AgInI4 (space group P2/m, monoclinic), 2D form, 2-layer / PBE+D3(BJ) / cleavage energy: 0.3 J/m^2